{"compound": "Al2AsBa4Ge2P", "space_group": "Pm, #6", "method": "HSE06", "absorption edge at α = 10 μm⁻¹ [eV]": 1.149, "extinction coefficient k at 193 nm": 1.828}
{"compound": "FeInMn6O2", "space_group": "Fm-3m, #225", "method": "PET-OMat-S (machine-learned potential)", "min. optical phonon freq. at Γ (imag. as negative) [cm-1]": 52.22}
{"compound": "zvyagintsevite (PbPd3)", "method": "r²SCAN", "optical reflectance for 589 nm light [%]": 69.33, "refractive index n (λ = 589 nm)": 3.169, "extinction coefficient k at 589 nm": 4.893, "extinction coefficient k at 193 nm": 1.773}
{"compound": "NbV5", "space_group": "P-3m1", "method": "r²SCAN", "atomic volume [Å³ per atom]": 14.1}
{"compound": "Au3Ca2Ga4Ni", "space_group": "P-4m2, #115", "method": "HSE06", "theoretical energy band gap [eV]": 0.00}
{"compound": "CIn2S", "space_group": "I-42d, #122", "method": "HSEsol", "atomic volume [Å³ per atom]": 20.1}
{"compound": "NiO6PbPt2", "space_group": "Cmmm, #65", "method": "LDA", "atomic volume [Å³ per atom]": 11.6}
{"compound": "NbIr2Al6", "space_group": "Fmmm", "method": "PBEsol", "theoretical energy band gap [eV]": 0.00}
{"compound": "Co2Ir6Ni", "space_group": "Fmmm, #69", "method": "PET-OMat-S (machine-learned potential)", "atomic volume [Å³ per atom]": 13.4}
{"compound": "Sc2VAsO8", "space_group": "I-4", "system": "+1% uniaxial strain along [001]", "method": "LDA", "theoretical minimum direct energy gap [eV]": 2.674}
{"compound": "B2PN", "space_group": "Pm", "method": "r2SCAN+rVV10", "ΔH_f [eV per atom]": -0.33}
{"compound": "Bi2Cs2K2Zn", "space_group": "R-3m, #166", "method": "N12", "C33 [GPa]": 27.52, "C44 [GPa]": 3.20, "polycrystalline Poisson's ratio ν (Hill average)": 0.268, "polycrystalline longitudinal sound velocity [km/s]": 2.011, "isotropic aggregate V_S [km/s]": 1.133, "elastic-constant Debye temperature T_D [K]": 101.5}